Simulation summary

Be2CoMnO4 in No. 82; r²SCAN; density: 4.48 g/cm³; cohesive energy: 5.55 eV/atom
Si3O5(OH)2 in No. 5; r²SCAN; electronic permittivity by r2SCAN: 2.30
LiCr2O4 in No. 10; r2SCAN+U; density: 4.68 g/cm³; energy above competing phases: 140 meV/atom; states at Fermi level: 0.40 per eV per atom
CaZn2As2 in P-3m1; evGW0; calculated band gap: 1.42 eV
Ag2BaPbSe4 in No. 23; r²SCAN; density: 6.23 g/cm³; energy above competing phases: 63 meV/atom; cohesive energy: 3.36 eV/atom
ordered Hf0.5Ti0.5Se2 in No. 164; r2SCAN+rVV10; net moment: 0.00 μB/atom
double perovskite Ba2ScNbO6 in Fm-3m; r²SCAN; mean electron mass: 0.74 m_e
KLiZrF6 in P-31c; GGA-PBE; volume: 16.9 Å³/atom
Ac2CrH6 in No. 225; r²SCAN; energy of formation: -0.45 eV/atom
Rb2K2OsO4 in C2/m; r²SCAN; largest atomic moment: 0.81 μB; magnetisation: 0.00 T; lead of parallel spins over the best other order: -1 meV per magnetic atom
GST-415 (Ge4SbTe5) in No. 87; r2SCAN+D4; volume: 27.1 Å³/atom
Mn18VO20 in No. 111; r2SCAN+U; net moment: 0.23 μB/atom